PW91 gives Ta5ZrC3Si3 (Cm) a density of states within about 0.4 eV of the Fermi level of 0.408 states/eV per atom.